DFT results

| Compound | System | Functional | Remark | Result |
|---|---|---|---|---|
| bare MgO(100) | ordered monolayer of the phosphonic acid C12H27O3P (R-PO(OH)2 → RPO3H* + H*, R = dodecyl, H* on a surface anion), 3.25 molecules per nm², 2 per cell | rev-vdW-DF2 | - | number of gauche bonds in the tails 0 per cell; mean number of bonds to the surface 2 per molecule; mean bond length from the molecule's O to the surface's Mg 2.04 Å |
| bare monoclinic ZrO2(001) | ordered monolayer of the thiol C4H10S (R-SH → RS* + H*, R = butyl, H* on a surface anion), 3.73 molecules per nm², 1 per cell | rev-vdW-DF2 | - | number of gauche bonds in the tails 0 per cell; mean number of bonds to the surface 2 per molecule; mean bond length from the molecule's S to the surface's Zr 2.72 Å |
| bare Nb(110) surface | ordered monolayer of the phosphonic acid C8H19O3P (R-PO(OH)2 → RPO3H* + ½ H2, R = octyl), 5.21 × 10¹⁴ molecules/cm², 2 per cell | rev-vdW-DF2 | - | number of gauche bonds in the tails 0 per cell; mean number of bonds to the surface 3.5 per molecule; mean bond length from the molecule's O to the surface's Nb 2.34 Å |
| bare Ni(111) surface | ordered monolayer of the amine C8H19N (R-NH2 → RNH2*, R = octyl), 4.81 × 10¹⁴ molecules/cm², 1 per cell | rev-vdW-DF2 | - | number of gauche bonds in the tails 0 per cell; mean number of bonds to the surface 1 per molecule; bond length from the molecule's N to the surface's Ni 2.04 Å |
| bare rutile GeO2(110) | ordered monolayer of the amine C10H6F17N (R-NH2 → RNH2*, R = 1H,1H,2H,2H-perfluorodecyl), 3.74 molecules per nm², 2 per cell | rev-vdW-DF2 | sensitive to the slab's thickness | number of gauche bonds in the tails 1 per cell; mean number of bonds to the surface 1 per molecule; mean bond length from the molecule's N to the surface's Ge 2.17 Å |
| hydroxylated rutile SnO2(110), with 4.7 terminal OH and 4.7 bridging OH per nm² | ordered monolayer of the silanetriol C8H20O3Si (O-H* + R-Si(OH)3 → O-Si(OH)2R* + H2O, R = octyl), 3.11 molecules per nm², 2 per cell | rev-vdW-DF2 | sensitive to the slab's thickness; the silanes aren't cross-linked | number of gauche bonds in the tails 0 per cell; mean number of bonds to the surface 1 per molecule; mean bond length from the molecule's Si to the surface's O 1.69 Å |